Calculated properties

Formula, Space group, System, measured, Method, Remark, Result
amorphous indium-gallium oxide (3:1 In:Ga), -, "In atom (with a share of the trapped electrons; neighbours O at 2.10, 2.15 and 2.21 Å; nearest metal In at 3.07 Å; 2.59 Å from the defect) at interstitial H (charge -1; as a hydroxyl; nearest metals In at 2.6 Å, In at 2.6 Å, In at 2.9 Å, In at 3.2 Å and In at 3.5 Å)", -, r2SCAN, "a learned potential made the glass; metals trap two of the electrons, and in HSE06 such forms are almost never as stable as charge +1", "change in atomic-sphere s occupancy Δns (same atom, with the defect minus without) 0.22"
c-elemental silicon, -, "C interstitial, spin magnetic moments of 1 and 0 μB in charge states +1 and 0, respectively", "Si (Fd-3m): defect level above the valence band = 0.27 eV (for C, interstitial, donor, (+/0)), defect level below the conduction band = 0.9 eV (for C, donor (+/0), interstitial)", DD-r²SCAN, -, trap level Et − Ev (+1/0) 0.33 eV; trap depth Ec − Et (+1/0) 0.82 eV
CuAu-I ordered GaInAs2, -, "pair made of the As vacancy and a Zn-for-Ga substitution, In and Ga in alternate (001) planes (the real alloy is mostly random), charge +2, atom: As with 1 Zn at 2.40 Å, 1 Ga at 2.45 Å and 2 In at 2.61 to 2.64 Å, 2.4 Å from the defect", -, HSE06 ΔSCF on r²SCAN geometries, such values missed their lab check; one k-point can split like atoms by about 0.3 eV, As 3d core-level shift relative to the perfect crystal 0.20 eV
monoclinic ZrO2, P21/c, "Ge on Zr's site next to Sc on Zr's site, charge 0, spin 1/2, about C1 symmetry, nucleus: O with 3 Zr at 2.11 to 2.17 Å and 1 O at 2.16 Å, 2.16 Å from the atom with the most spin", -, r²SCAN on HSE06 geometries, "a lower, rearranged state exists; in a test radical the isotropic part was over 25% off the all-electron value", isotropic hyperfine parameter a for ¹⁷O -86.9 MHz; anisotropic ¹⁷O hyperfine coupling constant b (A∥ = a + 2b) -69.1 MHz
4H-carborundum, P63mc, "Pt-for-Si substitution, 4H polytype, charge -2, spin 1, on the hexagonal site of Si, about C3v symmetry, nucleus: C with 4 Si at 1.87 to 1.91 Å, 4.8 Å from the atom with the most spin, mean of 3 alike", -, PBEsol on HSE06 geometries, the ground state is unsure; a mean over unlike nuclei or directions, ¹³C Fermi contact term a 2.57 MHz; anisotropic ¹³C HFC A_aniso (A∥ = A_iso + 2A_aniso) 0.56 MHz; net unpaired spin inside the atomic Voronoi polyhedron 0.010 electrons
reaction AlH3(N(CH3)3)* → AlH2(N(CH3)3)* + H* on Al/Co-terminated CoAl(110) precovered with 6.6 CO per nm², -, slab area 0.91 × 10⁻¹⁴ cm² per cell, -, rev-vdW-DF2, this method missed its lab check on clean surfaces' barriers; the saddle has no imaginary mode on a rigid slab, barrier height from the adsorbed reactant to the transition state 0.96 eV; ETS − E(gas-phase reactant) -2.01 eV; ΔETS relative to the clean surface (gas-phase reference for both) 1.39 eV
amorphous Ga-Zn oxide (Ga:Zn = 1:2), -, "O atom (bonded to 1 Ga and 3 Zn; 2.96 Å from the defect) at an O vacancy (charge +2; the missing O was bonded to 1 Ga and 2 Zn; nearest metals Zn at 2.3 Å, Zn at 2.6 Å, Ga at 2.9 Å, Zn at 3.1 Å and Zn at 3.1 Å)", -, r2SCAN, such values missed their lab check; a learned potential made the glass, electric quadrupole coupling constant C_Q of the O-17 nucleus -1.82 MHz; EFG tensor asymmetry 0.87
reactant complex of the gas-phase reaction Ru(C2H5)Cp(CO)2 + Si(CH3)(OSiH3)3 → Ru(CH3)Cp(CO)2 + Si(OSiH3)3(CH2CH3), -, singlet; second reactant: a molecular model of a methyl; surface modeled: a low-k organosilicate, -, ωB97X-D3(BJ), -, "S_rel (298 K, 1 bar, separated reactants as zero) -179.5 J/(mol K); q_Hirshfeld (first reactant fragment) 0.03 e"
a parallel bilayer of H-WTe2 on GaS midway between AbbA BcB and AbbA CaC stacking, -, "sites lettered from the bottom, anions in capitals, strained to a common lattice", -, HSE06-D3(BJ) on r²SCAN+rVV10 geometries, not checked against measurements, potential step (top vacuum minus bottom vacuum) -23.5 mV
amorphous InGaZnO_x (In/Ga/Zn molar ratio 5/1/3), -, "In atom (bonded to 5 O at 2.06 to 2.49 Å), pristine, quenched model 6", -, HSE06 on r²SCAN geometries, "such values missed their lab check, which had only other elements; a learned potential made the glass", indium-115 quadrupolar coupling C_Q -156 MHz
the gas-phase reaction Mn(iPr-amd)2 + HF → MnF(iPr-amd) + HiPr-amd, -, "iPr-amd: N,N'-diisopropylacetamidinato", -, PBE0-D3(BJ), not checked against measurements, "ΔS(298 K, 1 bar) for the reaction 53 J/(mol K)"
"HfO2:(Ba,Nb) in the polar Pca2₁ phase, on 3.12% and 6.25% of cation sites respectively", -, "no applied stress, Hf29Nb2BaO64 quasirandom supercell (one configuration), homogeneous reversal via polar-spacer layer interchange", -, r²SCAN+rVV10, another path to the same state is lower, average volume per cation in the transition-state structure 35.48 Å3; computed energy band gap (at the transition state) 3.69 eV
chlorine transfer to the surface (SiHCl3* → SiHCl2* + Cl*) on tetragonal WSi2(112) with Si termination and an initial Si adatom density of 14.5 nm⁻², -, slab area 1.24 × 10⁻¹⁴ cm² per cell, -, optB88-vdW//rev-vdW-DF2, not checked against measurements; an adsorbed state may be short-lived; the surface itself rearranges; the search may have missed a lower arrangement of the layer, ΔE_rxn (species adsorbed separately) -1.55 eV
N_O near the a-HfO2/a-In3GaZn2O8 interface, -, "in the amorphous In3GaZn2O8, 0.5 Å away from interface 1", -, r2SCAN, one site in one model; a metastable level in HSE06; the glass itself may hold the carrier; includes a wider rearrangement of the stack; its depth differs with its charge; the same calculation in HSE06 missed its lab check, thermodynamic charge-state transition energy (+5/+4) measured from the valence band top of amorphous In3GaZn2O8 1.06 eV; thermodynamic charge-state transition energy (+4/+3) measured from the valence band top of amorphous In3GaZn2O8 0.45 eV
Ti, P63/mmc, "free-standing 0.47 nm diameter [2-1-10] nanowire, 3 atoms per repeat", -, RPBE on rescaled r²SCAN geometries, this method missed its lab check on elements' work functions, electron work function 3.50 eV
fifth transition state in the aqueous cleavage of the In-P bond of In(OH)2(H2O)-PH2 (a cluster model of InP) by acetic acid, -, "3 further explicit waters, etchant at 1 mol/L, a path on which the metal first binds the new group; at this point: In-P breaks", -, ωB97M-V/SMD//B3LYP-D4, -, In–P(leaving group) Wiberg bond index 0.09; q_IAO(central In) 1.56 e; leaving P atom charge (IAO) 0.07 e
diffusion of the pair of substitutional O and a vacancy on N sites along the Σ7 (21-30) twin boundary in WC-type TaN, -, -, -, RPBE, not checked against measurements, "activation energy for migration along [0001] 3.58 eV; activation energy for migration along [4-510] 4.69 eV; lowest-direction migration energy relative to bulk 0.06 eV; migration barrier in the easiest direction minus the bulk's, plus the segregation energy -3.90 eV"
amorphous indium-zinc oxide (2:1 In:Zn), -, "In atom (with a share of the trapped electrons; neighbours O at 2.13, 2.17 and 2.25 Å; nearest metal Zn at 2.65 Å; 4.25 Å from the defect) at interstitial H (charge -1; as a hydroxyl; nearest metals Zn at 2.4 Å, Zn at 2.5 Å, Zn at 2.5 Å, Zn at 2.6 Å and In at 3.0 Å)", -, r2SCAN, "a learned potential made the glass; it may ionize in a larger cell; metals trap two of the electrons, and in HSE06 such forms are almost never as stable as charge +1", "change in atomic-sphere s occupancy Δns (same atom, with the defect minus without) 0.19"
β-Ga2O3, C2/m, "Cl on O's site next to N on O's site, charge +1, spin 1/2, on the O site with 3 Ga at a mean 1.91 Å and the O site with 3 Ga at a mean 1.87 Å, about C1 symmetry, nucleus: N with 3 Ga at 1.89 to 1.93 Å, part of the defect and with the most spin", -, DD-PBE0 on HSE06 geometries, -, a_iso(¹⁴N) 34.4 MHz; ¹⁴N anisotropic hyperfine constant b (A∥ = a + 2b) 41.6 MHz; CQ(¹⁴N) 4.19 MHz; net unpaired spin inside the atomic Voronoi polyhedron 0.891 electrons
p(2×2) asymmetric-dimer reconstruction of clean Ge(100), -, "I atom (bonded to Ge of the surface; one of 2 alike) of reacted SiI4 (split into I2Si (on Ge) and 2 × I (on Ge)), adsorbate coverage of 0.78 per nm²", -, PBEsol ΔSCF on r²SCAN+rVV10 geometries, not checked against measurements; other products may be lower, I 3d5/2 core-level shift (CLS) from the line of I bound to Si in gas-phase SiI4 -2.63 eV
amorphous InGaZnO_x (In/Ga/Zn molar ratio 3/2/1), -, "O atom (neighbours Ga at 1.84 Å (which has 4 O), Zn at 1.91 Å (4 O), Zn at 1.92 Å (5 O)), quenched sample no. 4, free of defects, convolved with a 1 eV broadening function, energies calibrated on the observed peak of ZnO", -, r²SCAN with half a core hole, not checked against measurements; a learned potential made the glass, "σ_peak (O K-edge absorption, 1st of 3 peaks) 1.10 Mb; O K-edge XANES peak height (absolute cross section, 2nd of 3 peaks) 1.08 Mb; oxygen K-edge X-ray absorption cross section at peak 3 of 3 0.63 Mb"
amorphous gallium-zinc oxide (2:1 Ga:Zn), -, "Zn atom (with a share of the trapped electrons; neighbours O at 1.90, 2.01 and 2.46 Å; nearest metal Ga at 2.36 Å; 2.55 Å from the defect) at interstitial H (charge -1; as a hydroxyl; nearest metals Ga at 2.4 Å, Zn at 2.5 Å, Zn at 2.6 Å, Zn at 2.6 Å and Ga at 2.7 Å)", -, r2SCAN, such values missed their lab check; a learned potential made the glass; metals trap two of the electrons; includes a lasting rearrangement of the glass, QCC C_Q for Zn-67 38.7 MHz; EFG tensor asymmetry 0.61
C on O's site with added H near the interface of amorphous Al2O3 on amorphous InGaZn4O7, -, 0.3 Å into the amorphous Al2O3 from interface 1, -, TASK, one site in one model; a metastable level in HSE06; includes a wider rearrangement of the stack; the same calculation in HSE06 missed its lab check, thermodynamic charge-state transition energy (+4/+3) measured from the valence band top of amorphous InGaZn4O7 0.11 eV; thermodynamic charge-state transition energy (+3/+2) measured from the valence band top of amorphous InGaZn4O7 2.11 eV
amorphous InGaZnO_x (In/Ga/Zn molar ratio 2/3/1), -, "O atom (bonded to 4 In; 2.98 Å from the defect) at an O vacancy with one H 2.5 Å away (charge -1; as H on metal; the missing O was bonded to 2 In, 1 Ga and 1 Zn; the metals nearest to the vacant site are In at 1.6 Å, Ga at 1.7 Å, Zn at 2.3 Å, In at 2.6 Å and In at 3.5 Å)", -, HSE06 on r²SCAN geometries, "such values missed their lab check; a learned potential made the glass; metals trap two of the electrons, and in HSE06 such forms are almost never as stable as charge +1", electric quadrupole coupling constant C_Q of the O-17 nucleus -2.47 MHz
the reaction Ru(dmbd)(CO)3* → Ru(dmbd)(CO)2* + CO* on Ru(0001) precovered with 7.5 NH per nm², -, "1.59 nm² cell, dmbd: 2,3-dimethylbutadiene", -, rev-vdW-DF2, this method missed its lab check on clean surfaces' barriers; the layer has a lower arrangement that the search missed, ETS − E(gas-phase reactant) -2.82 eV; ΔETS relative to the clean surface (gas-phase reference for both) 0.75 eV
"V-doped ZnO (P63mc, 6.25% of Zn sites substituted, 2.6×10²¹ cm⁻³)", -, "regularly spaced neutral dopants, constrained to the pristine r2SCAN cell, no SO coupling", -, LAK on r²SCAN geometries, not checked against measurements, "computed band center of the majority-spin V d states within the gap relative to E_VBM 1.26 eV; computed bottom of the V d level in the majority-spin channel within the bandgap, relative to the valence band maximum 1.20 eV; computed upper edge of the majority-spin V d in-gap level relative to the VBM 1.35 eV; filling of the majority-spin V d level in the gap 100 %; V character of the majority spin in-gap V d level 80 %"
oxygen vacancy (V_O) in the vicinity of the SiO2/GaN(1-100) interface, -, "depth 1.5 Å in a-SiO2 from interface 1, 2-fold Si-coordinated site, EF = EV(GaN), O2 molecule as reference", -, HSE06, one site in one model; a nearby site is lower; a lower state of another sort isn't counted; not checked against measurements, E_f (q = +1) 4.07 eV
HfO2-on-SiO2 dielectric stack on the (001) surface of silicon, -, Si atom (bonded to 4 O at 1.60 to 1.63 Å; 3.9 Å from the defect's centre; 1.7 Å into the amorphous SiO2 from the SiO2/HfO2 interface nearest the channel's upper face) at interstitial O (charge 0; 1.1 Å into the amorphous SiO2 from the Si/SiO2 interface at the channel's upper face) in a stack, -, HSE06 ΔSCF, atoms' shifts narrowly missed their lab check; one small model of the interface; atoms move off their sites; the frozen core made Si's shifts 12% too large in test molecules, defect-induced shift in the Si 2p binding energy of the same atom -0.05 eV
Al(C2H5)3 adsorbed on Al-terminated γ-TiAl(110) precovered with 8.8 CH3 per nm², -, slab area 1.37 × 10⁻¹⁴ cm² per cell, -, r²SCAN+rVV10//rev-vdW-DF2, the same calculation in rev-vdW-DF2 missed its lab check on clean surfaces; the surface itself rearranges; the layer has a lower arrangement that the search missed; the search may have missed a lower arrangement of the layer; may include a further rebuilding of the surface; the layer is metastable; the slab's lower magnetic state isn't used, chemisorption or physisorption energy (negative if bound) -1.03 eV
Si dangling bond (backed by three Si) with added OH near the interface of SiO2 on Si0.75Ge0.25(001) strained to Si, -, distance from interface 2 into the Si0.75Ge0.25: 0.8 Å, -, HISS, one site in one model; shallow levels aren't counted; a lower structure may be missing; its depth differs with its charge, charge state stable throughout the band gap of Si0.75Ge0.25 0.00 e
AlTi2N, P63/mmc, Ta-for-Ti substitution, -, r2SCAN, -, Bader charge on Ta 0.67 e; μ(Ta) 0 μB; V_rel 1.3 Å3; nearest Ta–N separation 2.13 Å
alpha-tellurium(IV) oxide, P41212, Pt-for-Te substitution, -, HSE06, "spin-orbit coupling matters here, and is left out; less sure for a partly filled d or f shell; the host's gap may be too narrow", trap level Et − Ev (+1/0) 0.56 eV; trap depth Ec − Et (+1/0) 3.64 eV; trap level Et − Ev (0/-1) 1.10 eV; trap depth Ec − Et (0/-1) 3.10 eV; trap level Et − Ev (-1/-2) 1.61 eV; trap depth Ec − Et (-1/-2) 2.58 eV